DFT results

When YSn₂ (#227) is calculated with PBE, the density of electronic states g(E) within roughly 0.2 eV on either side of the Fermi level is 0.892 states/eV per atom.
We ran LAK on CoCuAl2 (P4/mmm) and found that its density of electronic states g(E) within roughly 0.2 eV on either side of the Fermi level is 0.442 states/eV per atom and its mean magnitude of the group velocity on the Fermi surface is 4.217 10⁵ m/s.